Computed values

| Formula | Space group | System | Functional | Remark | Result |
|---|---|---|---|---|---|
| 2H-tungsten disulfide | P6₃/mmc | V_S-Nb_W associate, 2H phase, at the experimental lattice parameters, q = -1 | r²SCAN | such values missed their lab check, which had only other elements | initial-state S 2p binding-energy shift from the perfect crystal (mean over 2 atoms 3.9 Å from the defect's centre) -0.39 eV; initial-state W 4f binding-energy shift from the perfect crystal (mean over 2 atoms 4.1 Å from the defect's centre) -0.49 eV |
| OH-terminated amorphous SiO₂ (4.1 OH nm⁻²) | - | band of the O-H stretch of hydrogen-bonded OH bonded to Si (the higher in wavenumber of 2 such; one mode per cell) at the reacting site after the step O-H* + O-Ru(C5H5)* → (O)2Ru* + CpH (earlier: RuCp2 binds at O-H and loses Cp as CpH), supercell cross-section 1.5 nm² | r2SCAN+rVV10 | such values missed their lab check in r2SCAN+rVV10; one small patch, and a learned potential made the glass; the product may have lower forms; rough for a hydrogen-bonded group | anharmonic wavenumber (Morse estimate) 3498 cm-1 |
| HfC | Fm-3m | Co migration by the interstitial mechanism | PBEsol on r2SCAN geometries | not checked against measurements | migration barrier (in all three dimensions) 0.80 eV; solution energy at the highest saddle (against bulk Co) 6.57 eV |
| polar orthorhombic ZrO₂ (Pca2₁) with N on 3.12% of anion sites, charge-compensated by vacancies on 1.56% of O sites | - | Zr₃₂O₆₁N₂ cell, energetically most favorable orientation of this phase when held to the polar phase's (111) plane at 0% equibiaxial strain | r2SCAN+rVV10 | - | effective coordination number of Zr 6.7; mean bond length of Zr 2.147 Å; effective coordination number of O 3.4; mean bond length of O 2.146 Å; effective coordination number of N 3.8; mean bond length of N 2.138 Å |
| a Ge dangling bond (backed by three Ge) with added OH near the interface of GeO2 on Ge(001) | - | 1.4 Å into the Ge from interface 2 | HSE | one site in one model; the site was built around H, so may be tight; a lower structure may be missing; the passivant also bonds to other atoms; its depth differs with its charge; not checked against measurements | binding energy (positive if bound) relative to a free OH radical (charge 0 before and after) 3.18 eV; binding energy (positive if bound) relative to a free OH radical (Fermi level at the VBM of Ge) 3.18 eV; binding energy (positive if bound) relative to a free OH radical (Fermi level at mid-gap of Ge) 2.97 eV; binding energy (positive if bound) relative to a free OH radical (Fermi level at the CBM of Ge) 2.64 eV |
| amorphous phase of TiO₂ | - | one triplet O2 molecule | transition-state theory on r2SCAN+rVV10 | not checked against measurements; a learned potential made the glass; the search can miss sites where the gas takes an electron or reacts; uncertain by an order of magnitude or more; a real film may be far more permeable; in some cells what the saddle joins is unconfirmed, or the gas is partly an ion, which semilocal DFT favours, or some of the gas's spin passes to the glass, or the barrier is only a lower bound for its path, or a lower path may be missing, or the top is approximate, as no saddle converged | log10 of the permeability in mol/(m s Pa) (dilute gas, 25 °C, median over 5 cells) -69.8; log10 of the permeability in mol/(m s Pa) (dilute gas, 200 °C, median over 5 cells) -49.8; log10 of the permeability in mol/(m s Pa) (dilute gas, 400 °C, median over 5 cells) -39.6 |
| *SiBr₄ → *SiBr₃ + *Br over Mo(111) | - | - | RPBE//rev-vdW-DF2 | it probably has a faster way to split; no saddle, as the path falls straight to the products; a reactant or product has no intact minimum; further bonds break past the saddle | energy of the proposed path's top relative to the gas-phase reactant 0.09 eV |
| pristine (111) facet of Au | - | ordered monolayer of the carboxylic acid C7H6O2 (R-COOH → RCOO* + ½ H2, R = phenyl), 3.43 molecules per square nanometre, with 1 in the computational cell | rev-vdW-DF2 | without the herringbone reconstruction | mean number of bonds to the surface 2 per molecule; mean bond length from the molecule's O to the surface's Au 2.24 Å |